- MgPd3Au3 (P63/m), Cd substituting for Pd, 1 in 12: r2SCAN+SOC electronic density of states near the Fermi level (within about 0.4 eV) 0.333 states/eV per atom
- SrNi4SbAs2 (P4/mmm), neutral Sr interstitial, 32-atom cell: DFT (PBEsol) electronic density of states near the Fermi level (within about 0.4 eV) 0.848 states/eV per atom
- Ru2CuAl3, (010) slab, roughly 12 Å in thickness, corresponding to a {110} face of the cubic parent: HSE06 hybrid DFT electronic density of states near the Fermi level (within about 0.2 eV) 0.267 states/eV per atom
- Ag3Al7, (110) slab, roughly 12 Å in thickness, corresponding to a {551} face of the cubic parent: optB88-vdW electronic density of states near the Fermi level (within about 0.2 eV) 0.379 states/eV per atom
- La3RuTe2 (I4/mmm), potassium on the lanthanum site (K_La) (6-fold site), 1 out of 15: WC electronic density of states near the Fermi level (within about 0.4 eV) 0.451 states/eV per atom
- Y5HfN6 (010) (C2/m), thickness t = 10.1 Å: optB88-vdW electron work function 2.69 eV
- Pt3In2 (P63/mmc), nickel on the platinum site (Ni_Pt), 1 out of 24: AM05 electronic density of states near the Fermi level (within about 0.4 eV) 0.245 states/eV per atom
- Ti2Si3 (Fmmm), neutral interstitial hydrogen (H_i), calculated in a cell of 30 atoms: HSE06 hybrid DFT electronic density of states near the Fermi level (within about 0.4 eV) 0.259 states/eV per atom
- Pd3Au7 (C2/m), neutral gold-on-palladium antisite defect (Au_Pd) (next to 10 Au and 2 Pd), calculated in a cell of 30 atoms: BEEF-vdW electronic density of states near the Fermi level (within about 0.4 eV) 0.352 states/eV per atom
- orthorhombic KCNS (010), thickness t = 9.9 Å: vdW-DF-C09 (remark: doubtful: it includes the strain energy of another functional's geometry) γ_surf 0.37 J m⁻²
- PdPtGe (P3m1): SevenNet-l3i5 (machine-learned potential) (remark: doubtful: it relaxed to a cell whose proportions differ from the given one's by over 8%) bulk elastic modulus 110 GPa
- Nb3W2Mo2 (10-11) (R-3m), thickness t = 7.7 Å: optPBE-vdW electron work function 4.33 eV
- Hf2RhAl3 (R-3m), neutral aluminum vacancy (V_Al), calculated in a cell of 24 atoms: DFT (PBEsol) electronic density of states near the Fermi level (within about 0.4 eV) 0.797 states/eV per atom
- Ca4Au2Ge (R-3m), sodium on the calcium site (Na_Ca) (5-fold site), dopant: Na, 6.25%: r2SCAN+SOC electronic density of states near the Fermi level (within about 0.4 eV) 0.347 states/eV per atom
- Ti3FeRh2 (P4/mmm): DFT (PBEsol) lowest optical-branch frequency at the BZ center (negative for an imaginary mode) 68.31 cm-1
- Cd3SeTe2 (P-4m2), arsenic on the tellurium site (As_Te) (site 2 of 3), 1 out of 8: HSE06 hybrid DFT theoretical largest E_g near the Fermi energy 1.042 eV, theoretical electronic gap between occupied and empty levels 0.000 eV
- RbKAg2Te2 (P-3m1), cobalt on the silver site (Co_Ag), 1 out of 8: HSE06 hybrid DFT (remark: doubtful: it includes the strain energy of another functional's geometry) substitution energy 0.38 eV
- Zn4Sn4AsP5Sb2 (P1): SevenNet-0 (machine-learned potential) cell volume per atom 25.5 Å3/atom
- Ca2AlGeAs (P21/m), (010) surface, 4.2 Å film: HSEsol conduction band minimum below the vacuum level 2.79 eV
- PdAg2GaF6 (P-1): DFT (PBEsol) elastic Debye temperature θ_D 238.4 K
- Na3Ca2TaO6 (001) (Fddd), thickness t = 4.9 Å: r2SCAN meta-GGA ionisation energy 3.61 eV
- Sr2PdCuAs4, (110) slab, thickness ≈ 8 Å, indices referred to the ordered cell, Pt substituted for the outermost Pd: optB88-vdW theoretical bandgap 0.00 eV
- VCo3 (Pm-3m), iron on the cobalt site (Fe_Co), 1 out of 24: r2SCAN meta-GGA (remark: doubtful: the cells may be in different spin or electronic states, so their differences needn't come from the stated change) electronic density of states near the Fermi level (within about 0.4 eV) 0.732 states/eV per atom, spin polarization around the Fermi energy -84.81 %, total spin magnetic moment of the cell 15.68 Bohr magnetons, largest single-site spin moment (m_max) 2.402 Bohr magnetons
- SrPdTe (110) (I41md), thickness t = 18.8 Å: HSE06 hybrid DFT γ_surf 0.50 J m⁻²